First-principles data

Formula	Symmetry	System	Functional	Result
1T-vanadium(IV) sulfide	P-3m1, #164	Sb_V, 1 out of 9	r2SCAN+D3(BJ)	cell parameter a 3.336 Å; c 5.682 Å; average of the 6 shortest interatomic distances from the doping site 2.472 Å; relative variation of the volume per atom 5.229 %
RbK2Cu3As2	R-3m	Ge substituting for As, 1 in 8	HSE06	computed largest gap near E_F 1.016 eV; computed energy gap between occupied and unoccupied states 0.000 eV; total spin magnetic moment of the cell 1 μB; largest local magnetic moment (spin contribution) 0.233 μB
TaPt3Ni	C2/c	(001) surface, 8.9 Å film	PBEsol	density of states within about 0.2 eV of the Fermi energy 1.025 states/eV per atom
Ga6ZnMg5	Immm, #71	-	r2SCAN	mean atomic volume 18.0 Å3/atom
In2ZnLa3	P4/mmm, #123	-	r2SCAN+SOC	density of states within about 0.2 eV of the Fermi energy 0.799 states/eV per atom
D022 niobium trialuminide	-	As_Nb, 1 out of 9	r2SCAN+SOC	density of states within about 0.4 eV of the Fermi energy 0.202 states/eV per atom
In4AuAgYb2	Amm2, #38	-	r2SCAN	mass per unit volume 9.872 g cm⁻³; mean distance to the closest neighbouring atom 2.899 Å; cell length b 4.601 Å; mean interatomic distance between gold and its 9 nearest neighbouring atoms 2.971 Å; mean interatomic distance between silver and its 9 nearest neighbouring atoms 2.971 Å
osbornite (titanium(III) nitride)	-	Re_Ti, 1 out of 16	r2SCAN	density of states within about 0.4 eV of the Fermi energy 0.436 states/eV per atom